Q: What does DFT-HSE06 give for a C interstitial in monoclinic HfO₂ (charge +1, spin 1/2, about C1 symmetry, nucleus: Hf with 7 O at 2.03 to 2.22 Å, 3.0 Å from the atom with the most spin) (remark: the isotropic part lacks core polarization)?
A: The principal ¹⁷⁷Hf hyperfine value (smallest in size) is 31.4 MHz, the principal ¹⁷⁷Hf hyperfine value (middle in size) is 31.9 MHz and the principal ¹⁷⁷Hf hyperfine value (largest in size) is 37.8 MHz.